Computed values

Crystal; Space group; Theory; Electron density-of-states effective mass [m0]; m*_e along the lightest axis [m0]; Maximum directional electron effective mass [m0]; Energy of the next band above the CBM at the same k-point, relative to the CBM [eV]; Valence-band DOS effective mass [m0]; Lowest hole effective mass in any crystal direction [m0]
silver tetraiodozincate; Pmn2₁; r2SCAN+rVV10; 0.25; 0.23; 0.29; 0.84; 1.48; 0.79